DFT results

interstitial H defect in the near-interface region of an amorphous HfO₂/monolayer WS₂ stack, depth of 5.6 Å in amorphous HfO₂ from interface 2, 1 O neighbor(s) in charge state +1, 3 Hf neighbor(s) in charge state -1; HSE06+D3(BJ) (remark: one site in one model; one charge is only metastable; its depth differs with its charge; this method missed its lab check); E(+1/-1) − E_v, 1L-WS₂ 2.62 eV; trap depth ε(+1/-1) below the monolayer WS₂ CBM -0.55 eV; (+1/-1) charge transition level above the a-HfO₂ VBM 3.92 eV; (+1/-1) charge transition level below the CBM of amorphous HfO₂ 1.63 eV